Computed values

Calculations on a Zn atom (bonded to 4 O; 3.84 Å from the defect) at an O vacancy holding one H (charge -1; as H on metal; the missing O was bonded to 2 Ga and 1 Zn; nearest metals Ga at 1.6 Å, Zn at 2.0 Å, Ga at 2.9 Å, Zn at 3.0 Å and Zn at 3.3 Å) in amorphous Ga-Zn oxide (Ga:Zn = 1:5) with HSE06 on r²SCAN geometries (remark: such values missed their lab check; a learned potential made the glass; metals trap two of the electrons, and in HSE06 such forms are almost never as stable as charge +1) yield a ⁶⁷Zn NQCC (C_Q) of 27.1 MHz.
With DFT (r2SCAN), we obtain for a Zn atom (bonded to 4 O; 3.43 Å from the defect) at interstitial H (charge +1; as a hydroxyl; nearest metals Zn at 2.2 Å, In at 2.5 Å, In at 2.7 Å, Zn at 2.8 Å and Zn at 2.9 Å) in amorphous In-Zn oxide (In:Zn = 1:2) (remark: such values missed their lab check; a learned potential made the glass) a ⁶⁷Zn NQCC (C_Q) of -13.6 MHz and an EFG asymmetry parameter η of 0.43.
Calculations on a Zn atom (bonded to 4 O; 3.81 Å from the defect) at an O vacancy holding one H (charge -1; as H on metal; the missing O was bonded to 4 Zn; nearest metals Zn at 1.8 Å, Zn at 1.8 Å, Zn at 2.0 Å, Zn at 2.2 Å and Ga at 3.1 Å) in amorphous Ga-Zn-O with Ga:Zn = 1:2 with LAK on r²SCAN geometries (remark: such values missed their lab check; a learned potential made the glass; it may ionize in a larger cell; metals trap two of the electrons, and in HSE06 such forms are almost never as stable as charge +1) yield a ⁶⁷Zn NQCC (C_Q) of -4.1 MHz.
With DFT (r2SCAN), we obtain for a Zn atom (bonded to 4 O; 3.37 Å from the defect) at interstitial H (charge -1; as H on metal; nearest metals In at 1.8 Å, Zn at 1.8 Å, Zn at 2.8 Å, Zn at 2.9 Å and Zn at 3.0 Å) in amorphous In-Zn-O with In:Zn = 1:5 (remark: such values missed their lab check; a learned potential made the glass; usually not the lowest form at this charge) a ⁶⁷Zn NQCC (C_Q) of 24.5 MHz and an EFG asymmetry parameter η of 0.26.
With DFT (r2SCAN), we obtain for a Zn atom (bonded to 4 O; 3.83 Å from the defect) at interstitial H (charge -1; as H on metal; nearest metals In at 1.9 Å, In at 2.0 Å, In at 3.0 Å, Zn at 3.5 Å and Zn at 3.6 Å) in a-In–Ga–Zn–O with cation ratio In:Ga:Zn = 2:1:3 (remark: such values missed their lab check; a learned potential made the glass; usually not the lowest form at this charge; includes a lasting rearrangement of the glass) a ⁶⁷Zn NQCC (C_Q) of 39.9 MHz and an EFG asymmetry parameter η of 0.21.